Simulation summary

Formula & Symmetry & System & Theory & Remark & Calculated band gap [eV] & observed \\
\hline
tetragonal Al$_4$RuCuCo$_6$ & I4mm, no. 107 & - & r²SCAN & doubtful: it relaxed to a cell whose proportions differ from the given one's by over 8% & 0.00 & - \\
Zn3S2Te & I-4m2 & -1% uniaxial strain along [001] & GLLB-SC & - & 2.16 & - \\
tetragonal Ga$_3$CdCa & I$\bar{4}$m2, no. 119 & - & MS2 & - & 0.00 & - \\
CsRbNaP & P63mc & - & AM05 & - & 0.51 & - \\
rhombohedral Al$_2$CO & R$\bar{3}$m, no. 166 & - & HSE & - & 1.76 & - \\
monoclinic CoAsO$_4$ & C2/m, no. 12 & (100) plane strained biaxially by +1.2% & HISS & - & 5.28 & - \\
ZrTi2Ru3 & P4/mmm & - & HSE12s & - & 0.00 & - \\
tetragonal ordered Sc$_{0.5}$Al$_{0.5}$N & P4mm, no. 99 & - & r²SCAN & - & 0.67 & - \\
hexagonal LiNa$_2$As & P6$_3$/mmc, no. 194 & - & HSE & - & 1.12 & - \\
trigonal Sn$_3$S$_2$Te & P$\bar{3}$m1, no. 164 & at the lattice parameters of Pb$_3$S$_2$Te & TM & - & 0.00 & - \\
hexagonal NiBaSe$_3$ & P6$_3$/mmc, no. 194 & - & r²SCAN & - & 0.00 & - \\
rhombohedral TiBaO$_3$ & - & - & r2SCANh & - & 3.72 & TiBaO3 (perovskite, P4mm): band gap = 3.3 eV (approximate) \\
rhombohedral CuSr$_2$O$_2$Cl & R$\bar{3}$m, no. 166 & at the lattice parameters of Sr$_2$CuO$_2$Br & optB88-vdW & - & 2.30 & - \\
trigonal Bi$_2$Mg$_2$Sr & P$\bar{3}$m1, no. 164 & - & HSE & - & 1.10 & - \\
tetragonal HgAu$_2$GeTe$_4$ & I$\bar{4}$2m, no. 121 & - & TPSS & - & 0.00 & - \\
Zn5S3Se2 & C2 & - & HSE & - & 2.93 & - \\